crystal  symmetry  functional  remark  result
CoB  Cmcm  DFT-r2SCAN  without LO-TO splitting  top optical phonon 711 cm⁻¹
TaAg  Cmmm  SCAN  -  volume 17.1 Å³ per atom